1. iron beryllium boride (Fe5BeB2) (space group #140), (102)-oriented surface: r2SCAN meta-GGA surface energy 2.71 J/m2
2. La2PtGe2 (space group Cmcm): r2SCAN meta-GGA net moment 0.00 μB/atom
3. copper vanadium oxide (Cu2VO3) (space group #2): r2SCAN+U energy of formation -1.46 eV/atom
4. magnesium nickel hydride (MgNiH2) (space group #123): r2SCAN meta-GGA mean energy to give off all its H2 0.75 eV per molecule, mass that it can give off as H2 2.37 %
5. copper mercury aluminum oxide (CuHg3AlO5) (space group #1): r2SCAN+rVV10 density 8.88 g/cm³, energy above competing phases 29 meV/atom, cohesive energy 3.63 eV/atom
6. intermetallic VMnRu2 (space group #225), double counting: fixed, bands: r2scan, kelvin: 600: r2SCAN+DMFT at 600 K with a fixed double counting, paramagnetic paramagnet's gap by DMFT 0.0 eV, lasting local moment by DMFT 3.38 μB, instantaneous local moment by DMFT 3.6 μB
7. tin germanide (Sn2Ge) (space group #12), (301)-oriented surface: r2SCAN meta-GGA surface energy 0.84 J/m2
8. protactinium chromium silicide (Pa2CrSi2) (space group #71): r2SCAN meta-GGA net moment 0.00 μB/atom
9. beryllium zinc phosphide (Be3Zn3P4) (space group #25), (114)-oriented surface: DFT (PBEsol) surface energy 0.65 J/m2
10. FeNi2Bi (space group Amm2): r2SCAN+rVV10 density 9.58 g/cm³, energy above competing phases 65 meV/atom, cohesive energy 4.35 eV/atom, states at Fermi level 0.54 per eV per atom
11. gallium vanadium sulfide (Ga2V2S5) (space group #164): r2SCAN meta-GGA density 3.77 g/cm³, energy above competing phases 29 meV/atom, cohesive energy 4.34 eV/atom
12. copper scandium chromium sulfide (CuScCr4S8) (space group #216): HSE06 fit to orders, Monte Carlo Curie temperature by the fit to orders in HSE06 106 K
13. Ba2NiAs2 (space group P63/mmc): r2SCAN meta-GGA energy of formation -0.85 eV/atom
14. yttrium technetium oxide (Y3TcO7) (space group #20): r2SCAN meta-GGA largest atomic moment 1.02 μB, magnetisation 0.00 T, lead of parallel spins over the best other order -27 meV per magnetic atom
15. CsBO2 (space group I4/mcm), (112) surface: r2SCAN meta-GGA ionization energy 6.07 eV
16. zinc chromium sulfide (Zn2CrS4) (space group #1): r2SCAN+rVV10 (remark: the magnetic order is undecided) largest atomic moment 2.79 μB, magnetisation 0.26 T, size of the spin polarisation at Fermi level 100 %, lead of parallel spins over the best other order 0.0 meV per magnetic atom